Computed values

formula & space group & system & functional & mean hole mass in HSE06 [mₑ] \\
\hline
Cd$_{4}$Te$_{3}$Se & Pmm2, #25 & - & HSE06 with spin-orbit coupling where it matters, averaged at 300 K, over all directions & 0.48 \\
CuIn$_{3}$P$_{2}$Te$_{2}$ & P$\bar{4}$m2, #115 & - & HSE06 with spin-orbit coupling where it matters, averaged at 300 K, over all directions & 0.35 \\
Mg$_{2}$Ge$_{2}$As$_{3}$P & C2, #5 & - & HSE06 with spin-orbit coupling where it matters, averaged at 300 K, over all directions & 0.37 \\
Zn$_{2}$GeSiP$_{4}$ & I$\bar{4}$, #82 & - & HSE06 with spin-orbit coupling where it matters, averaged at 300 K, over all directions & 0.48 \\
kesterite-type copper magnesium tin selenide & - & - & HSE06 with spin-orbit coupling where it matters, averaged at 300 K, over all directions & 0.79 \\
defect chalcopyrite zinc aluminum selenide & - & - & HSE06 with spin-orbit coupling where it matters, averaged at 300 K, over all directions & 1.10 \\
MgSiAsP & I212121 & - & HSE06 with spin-orbit coupling where it matters, averaged at 300 K, over all directions & 0.45 \\
Cu3AsSeS3 & Cm & - & HSE06 with spin-orbit coupling where it matters, averaged at 300 K, over all directions & 0.70 \\
silver thiophosphate & Pmn2$_{1}$, #31 & - & HSE06 with spin-orbit coupling where it matters, averaged at 300 K, over all directions & 0.96 \\
Cu$_{2}$GaAlTe$_{4}$ & I$\bar{4}$, #82 & - & HSE06 with spin-orbit coupling where it matters, averaged at 300 K, over all directions & 0.45 \\
BaAs$_{2}$P & C2/m, #12 & carriers: holes & HSE06 with spin-orbit coupling where it matters, averaged at 300 K, over all directions & 0.29 \\
AgZn$_{3}$InS$_{5}$ & P1, #1 & - & HSE06 with spin-orbit coupling where it matters, averaged at 300 K, over all directions & 1.17 \\
lead(IV) sulfide & I4/mcm, #140 & - & HSE06 with spin-orbit coupling where it matters, averaged at 300 K, over all directions & 0.17 \\
BaMg$_{2}$Sb$_{2}$ & P$\bar{3}$m1, #164 & - & HSE06 with spin-orbit coupling where it matters, averaged at 300 K, over all directions & 0.39 \\
BaAg2SnS4 & I222 & - & HSE06 with spin-orbit coupling where it matters, averaged at 300 K, over all directions & 0.46 \\
chalcopyrite BeSnAs$_{2}$ & I$\bar{4}$2d, #122 & - & HSE06 with spin-orbit coupling where it matters, averaged at 300 K, over all directions & 0.32 \\